{"compound": "Si4O5N2 on a Si(001) substrate", "system": "Si dangling bond (backed by three Si, a model of the Pb1 centre) with added SH near the interface, 1.1 Å deep in Si, measured from interface 2", "method": "r2SCAN", "remark": "one site in one model; shallow levels aren't counted; a lower structure may be missing", "stable charge across the gap of Si [e]": 0.00}
{"compound": "Si dangling bond (backed by two Si and one O) with B in place of the Si near the interface of La-doped HfO2/SiO2 on Si(001)", "system": "depth 0.4 Å in the Si, lower (001) face against SiO2, interface 4", "method": "HISS", "remark": "one site in one model; shallow levels aren't counted", "stable charge across the gap of Si [e]": 0.00}
{"compound": "interstitial H near the interface of HfO2 on Si(001)", "system": "0.3 Å into the Si from interface 1, the upper (001) face of Si against HfO2, bonded to 1 O at charge +1, bonded to 2 Hf at charge -1", "method": "HISS", "remark": "one site in one model; shallow levels aren't counted; its depth differs with its charge", "stable charge across the gap of Si [e]": 1}
{"compound": "Si dangling bond (backed by two Si and one O) with B in place of the Si near the interface of Al2O3 on Si(001)", "system": "depth 0.6 Å in the Si, lower (001) face against Al2O3, interface 2", "method": "TASK", "remark": "one site in one model; shallow levels aren't counted", "stable charge across the gap of Si [e]": 0.00}
{"compound": "a Si dangling bond (backed by three O) with added H near the interface of SiO2 on Si(001)", "system": "3.1 Å into the amorphous SiO2 from interface 1", "method": "r2SCAN", "remark": "one site in one model; shallow levels aren't counted; a lower structure may be missing", "stable charge across the gap of Si [e]": 0.00}
{"compound": "dangling bond on an N atom bonded to two Si, near the Si2N2O–Si(001) interface", "system": "4.7 Å deep in a-Si2N2O, measured from interface 2", "method": "HSE06", "remark": "one site in one model; shallow levels aren't counted", "stable charge across the gap of Si [e]": -1}
{"compound": "a Si vacancy near the interface of Si3N4 on Si(001)", "system": "5.5 Å into the Si from interface 2, at a site bonded to 4 Si", "method": "r2SCAN", "remark": "one site in one model; shallow levels aren't counted", "stable charge across the gap of Si [e]": 0.00}
{"compound": "an O vacancy near the interface of Hf0.5Zr0.5O2/SiO2 on Si(001)", "system": "2.3 Å into the amorphous SiO2 from interface 3, the second interface of SiO2 with Hf0.5Zr0.5O2, at a site bonded to 2 Si", "method": "TASK", "remark": "one site in one model; shallow levels aren't counted", "stable charge across the gap of Si [e]": 0.00}